Simulation summary

crystal & symmetry & system & method & remark & top optical phonon [cm⁻¹] \\
\hline
SnCdSSe & R3m & - & MACE-MPA-0 (machine-learned potential) & without LO-TO splitting & 183 \\
chalcopyrite MgSiP$_{2}$ & I$\bar{4}$2d, #122 & +3% (001) biaxial strain & PBE & without LO-TO splitting & 462 \\